Task: estimate the HSE06+D3(BJ) result for C2H6Cd (No. 14).
Answer: effective mass of electrons 0.80 mₑ

Q: What does MS1 give for C6H6BrN (P21/m) (remark: doubtful)?
A: The effective mass of electrons is 4.27 mₑ.

Task: estimate the DFT (r2SCAN) result for BaBe2ZnB2O6F2 (P-3) (at 8 GPa).
Answer: effective mass of electrons 0.64 mₑ

Q: What does DFT (r2SCAN) give for NaCaCoH6 (No. 216) (lattice fixed to that of NaSrCoH6)?
A: The effective mass of electrons is 0.73 mₑ.

Q: What does mBEEF give for alpha-UCdO4 (remark: doubtful: the result may have an error that comes from the set-up or the analysis)?
A: The effective mass of electrons is 3.86 mₑ.

Q: What does DFT (PBEsol) give for AgAuN2O6 (No. 3) (pressure: 8 GPa)?
A: The effective mass of electrons is 1.68 mₑ.

Task: estimate the TASK result for MgGeAs2 (magnesium germanium diarsenide) (No. 122) ((100) in-plane biaxial strain of +2.4%).
Answer: effective mass of electrons 0.17 mₑ

Q: What does DFT (r2SCAN) give for KLiCrO4 (I-4) (remark: doubtful)?
A: The effective mass of electrons is 4.84 mₑ.

Task: estimate the TPSS result for Pb2CdSnTe4 (No. 160).
Answer: effective mass of electrons 0.17 mₑ

Task: estimate the hybrid DFT (HSE06) result for KSrP (No. 129).
Answer: effective mass of electrons 0.28 mₑ

Q: What does HSE06+D3 give for C3H3N7O3 (P-1) (-1.6% biaxial strain in the (100) plane)?
A: The effective mass of electrons is 7.74 mₑ.

Q: What does SCAN give for BiNbO4 (bismuth orthoniobate) (No. 88)?
A: The effective mass of electrons is 0.96 mₑ.